Computed values

r2SCAN gives a free-standing 0.81 nm thick (112) film of Pt2Si in I4/mmm (4 atomic layers) (remark: not checked against measurements) an energy ΔE above the bulk crystalline phase (T = 0 K) of 0.367 eV per atom and a (E − E_bulk)/A at 0 K (A the nominal surface area) of 1.55 J m⁻².
RPBE on rescaled r2SCAN geometries gives a freestanding 1.83 nm thick membrane with (110) surface orientation, made of TiAl in P4/mmm (13 atomic layers thick, Al-terminated on both sides, indices refer to the four-atom unit cell) (remark: not checked against measurements) an excess energy with respect to bulk at 0 K with metallic aluminum as the reference for surplus atoms of 0.129 eV per atom and a nominal-area surface energy γ (0 K, excess atoms at the chemical potential of bulk Al metal) of 1.15 J m⁻².
RPBE on rescaled r2SCAN geometries predicts that a freestanding 1.2 nm thick membrane with (10-10) surface orientation, made of Al3Ir in P6_3/mmc (10-layer slab, Al-terminated on both sides) (remark: not checked against measurements; partly reconstructed from the ideal cut) has an excess energy with respect to bulk at 0 K with metallic aluminum as the reference for surplus atoms of 0.207 eV per atom and a nominal-area surface energy γ (0 K, excess atoms at the chemical potential of bulk Al metal) of 1.27 J m⁻².
r2SCAN gives a freestanding 5.05 nm thick membrane with (110) surface orientation, made of RhAl in Pm-3m (24-atomic-layer-thick film) (remark: not checked against measurements) an energy ΔE above the bulk crystalline phase (T = 0 K) of 0.064 eV per atom and a (E − E_bulk)/A at 0 K (A the nominal surface area) of 1.96 J m⁻².
RPBE on rescaled r2SCAN geometries predicts that a free-standing 1.07 nm diameter [110] nanowire of AuAl2 in Fm-3m (21 atoms per repeat, as Al14Au7) (remark: not checked against measurements; partly reconstructed from the ideal cut) has an energy ΔE above the bulk crystalline phase (T = 0 K) of 0.482 eV per atom and a (E − E_bulk)/A at 0 K (A the nominal surface area) of 1.11 J m⁻².
PBEsol on rescaled r2SCAN geometries predicts that a freestanding 0.39 nm thick membrane with (010) surface orientation, made of Cu3Al in Pmmn (3 atomic planes, both surfaces terminated by mixed Al-Cu layers, setting with b longer than a) (remark: not checked against measurements) has an excess energy with respect to bulk at 0 K with metallic aluminum as the reference for surplus atoms of 0.619 eV per atom and a nominal-area surface energy γ (0 K, excess atoms at the chemical potential of bulk Al metal) of 1.60 J m⁻².
r2SCAN predicts that a freestanding 3.15 nm thick membrane with (100) surface orientation, made of OsAl in Pm-3m (21-layer slab, Al-terminated on both sides) (remark: not checked against measurements) has an excess energy with respect to bulk at 0 K with metallic aluminum as the reference for surplus atoms of 0.048 eV per atom and a nominal-area surface energy γ (0 K, excess atoms at the chemical potential of bulk Al metal) of 0.89 J m⁻².
RPBE on rescaled r2SCAN geometries predicts that a freestanding 3.95 nm thick membrane with (110) surface orientation, made of Ir in Fm-3m (29-atomic-layer-thick film) (remark: not checked against measurements) has an energy ΔE above the bulk crystalline phase (T = 0 K) of 0.121 eV per atom and a (E − E_bulk)/A at 0 K (A the nominal surface area) of 2.62 J m⁻².